DFT results

Compound & Symmetry & Case & Method & Remark & Electron effective mass [mₑ] \\
\hline
monoclinic HfSnCl$_8$ & P2, monoclinic & ε_[100] = -1.5%, uniaxial & PBE+D3(BJ) & doubtful & 3.02 \\
K3NaS2O8 & P-3m1 & - & GGA-PBEsol & - & 0.51 \\